gaseous Cp⁺, triplet, cation of: cyclopentadienyl radical; ωB97M-V//ωB97X-D3(BJ) (remark: the singlet is spin-contaminated, so the true gap is probably about twice this); ΔE_elec(singlet − triplet) 0.13 eV
amorphous multicomponent oxide with In, Ga and Zn cations in a mole ratio of 2:1:1, Zn atom (neighbours O at 1.94, 2.02 and 2.02 Å; nearest metal Zn at 2.88 Å; 1.87 Å from the defect) with the most spin in its sphere at an O vacancy (charge +1; the missing O was bonded to 2 In and 2 Zn; nearest metals Zn at 1.9 Å, Zn at 2.0 Å, In at 2.4 Å, In at 2.5 Å and Ga at 3.3 Å); HSE06 on r2SCAN geometries (remark: not checked against measurements; a learned potential made the glass; it may ionize in a larger cell; the isotropic part lacks core polarization; this form is never the stable one in HSE06); zinc-67 isotropic hyperfine constant 367 MHz; smallest-magnitude principal value of the ⁶⁷Zn hyperfine tensor 360 MHz; intermediate-magnitude ⁶⁷Zn A-tensor principal component 360 MHz; ⁶⁷Zn hyperfine principal value (largest in magnitude) 382 MHz
H-adsorbed Mo(110) (θ = 28.6 H/nm², initially adsorbate-free surface), reaction H(g) → H(surface), A = 0.84 nm² per surface cell; RPBE//r2SCAN+rVV10 (remark: r2SCAN+rVV10 missed its lab check; a rebuilt layer, which a real surface needn't reach); integral reaction energy at this coverage, averaged from zero coverage -2.44 eV
primitive tetragonal LuRh4B4, r2SCAN-relaxed structure; r2SCAN + Boltzmann transport with a constant mean free path (remark: this method missed its lab check); ordinary low-field Hall coefficient RH for B ∥ a at 295 K (negative for electrons) -0.378 ×10⁻¹⁰ m³/C; low-field ordinary Hall coefficient RH at 295 K for B ∥ c -2.97 ×10⁻¹⁰ m³/C; orientationally averaged weak-field ordinary Hall coefficient at 295 K -1.24 ×10⁻¹⁰ m³/C
gas-phase negative-ion formation process WS + e⁻ → S⁻ + W; B2GP-PLYP-D3(BJ)//ωB97X-D3(BJ) (remark: not checked against measurements; includes a large, rough spin-orbit shift; a ground state's spin is unsure; spin-contaminated); thermodynamic energy threshold E_thr at 0 K 3.35 eV
amorphous HfO2 with 6.7 OH/nm², reaction [C2H2N3]* + Hf(NMe2)4 → NMe2* + [C2H2N3]Hf(NMe2)3* (Hf(NMe2)4 = tetrakis(dimethylamido)hafnium) at a full inhibitor layer of 1,2,4-triazole (bound by triazole + OH* → C2H2N3* + H2O; 4.2 per nm²), 1.19 nm² supercell, gas pressure 10 Pa; transition-state theory on ωB97M-V//r2SCAN+rVV10 (remark: not checked against measurements; an unconfirmed saddle; one patch of a glass that a learned potential made; the product can fall back, so it assumes a further step that takes 1 s; with estimated vibrations); log10(r_net / s⁻¹) per site at 150 °C, competing reactions neglected -9.0; log10(r_net / s⁻¹) per site at 250 °C, competing reactions neglected -11.2; log10(r_net / s⁻¹) per site at 350 °C, competing reactions neglected -12.7
gaseous TiCl3(NEtMe), name: trichloro(ethylmethylamido)titanium; ωB97M-V//ωB97X-D3(BJ); N 2p character of the orbital vacated on vertical ionization 56 %; Ti 3d character of the orbital vacated on vertical ionization 12 %; Cl 3p character of the orbital vacated on vertical ionization 11 %; H 1s character of the orbital vacated on vertical ionization 11 %; C 2p character of the orbital vacated on vertical ionization 7 %; root-mean-square (RMS) radius of the orbital from which the electron is removed in vertical ionization 1.8 Å
polar orthorhombic (Pca21) ZrO2 with Lu on 6.25% of the cation sites and compensating vacancies on 1.56% of the O sites, stress-free, one quasi-random Zr30Lu2O63 cell, uniform polarization reversal through the tetragonal structure; r2SCAN+rVV10 (remark: this method missed its lab check; real films switch at far lower fields); intrinsic Ec from the steepest slope of the path (forward) 7.9 MV/cm; intrinsic Ec from the steepest slope of the path (backward) 6.8 MV/cm
4H-silicon carbide, C vacancy, lowest-energy configuration for each charge state; hybrid DFT (HSE06) (remark: not checked against measurements); ΔE^f (q = +2, EF = Ev, hydrostatic, ΔV/V0 = -1.5%) -10 meV; ΔE^f (q = +2, EF = Ev, hydrostatic, ΔV/V0 = +1.5%) 0 meV; strain-induced shift in formation energy under -2% in-plane biaxial strain on (001), q = +2, EF = E_VBM 51 meV; strain-induced shift in formation energy under +2% in-plane biaxial strain on (001), q = +2, EF = E_VBM 161 meV; change in defect formation energy at -1% strain under uniaxial stress along [100] for charge state +2, most favorable orientation, Fermi level at the VBM 119 meV; change in defect formation energy at +1% strain under uniaxial stress along [100] for charge state +2, most favorable orientation, Fermi level at the VBM 73 meV
AsMe3 adsorbed on hydroxylated α-Al2O3(0001), with 15.3 bridging OH per nm², not dissociated, surface concentration 0.73E14 cm-2; r2SCAN+rVV10 (remark: not checked against measurements); adsorption energy, defined as E(adsorbate/surface) − E(surface) − E(free adsorbate) -0.51 eV
amorphous SiO2 with 4.1 OH groups/nm², Hf atom (bonded to 4 F, and to 2 O of the surface) of intact adsorbed HfF4, at a coverage of 0.69/nm²; HSE06 ΔSCF on r2SCAN+rVV10 geometries (remark: not checked against measurements; one small patch, and a learned potential made the glass; the surface is metastable, as it has a lower form; less sure for a transition metal in a compound); Hf 4f7/2 core-level shift with respect to Hf bound to 4 F atoms in gaseous HfF4 -1.96 eV
silicon-I, S–Se complex (S_Si–Se_Si), charge 0, atom: Se with 3 Si at 2.41 to 2.42 Å, part of the defect; r2SCAN ΔSCF (remark: such values missed their lab check, which had only other elements; one k-point can split like atoms by about 0.3 eV); initial-state contribution to the Se 3d core-level shift relative to substitutional Se on the Si site in charge state 0 -0.61 eV
amorphous multicomponent oxide with In, Ga and Zn cations in a mole ratio of 1:1:2, O atom (neighbours Ga at 1.88 Å (which has 4 O), Zn at 1.99 Å (5 O), Zn at 2.18 Å (4 O), In at 2.23 Å (6 O); 2.59 Å from the defect) at interstitial H (charge -1; as H on metal; nearest metals Zn at 1.7 Å, In at 2.1 Å, Zn at 2.3 Å, Ga at 2.6 Å and In at 3.2 Å); LAK ΔSCF on r2SCAN geometries (remark: not checked against measurements; a learned potential made the glass; usually not the lowest form at this charge; without the cell's charged background, about 0.2 eV higher per unit of positive charge); O 1s binding energy relative to the average for oxygen in the defect-free film 0.04 eV
gaseous CBrI, name: bromoiodomethylene; ωB97X-D3(BJ); interatomic distance d(C-Br) 1.860 Å; interatomic distance d(C-I) 2.071 Å; θ_Br-C-I 110 deg
the aqueous conversion of [Ce(H3SiO4)(H2O)7]³⁺ (square antiprismatic, singlet, ligand bound by 1 O, protonated at O ×3) to [Ce(H3SiO4)(H2O)8]³⁺ (tricapped trigonal prismatic, singlet, ligand bound by 1 O, protonated at O ×3), balanced by liquid water; ligand, in any protonation state: silicate; r2SCAN-D4/SMD//B3LYP-D4 with no outer waters (remark: not checked against measurements); Gibbs energy change under standard-state conditions at 25 °C 4.5 kJ mol⁻¹
a-InGaZnO4 (cooling rate 270 K/ps), O atom (bonded to 1 In and 3 Zn at 1.92 to 2.12 Å), pristine, quenched model 3; HSE06 on r2SCAN geometries (remark: such values missed their lab check; a learned potential made the glass); ¹⁷O quadrupolar coupling constant C_Q 2.53 MHz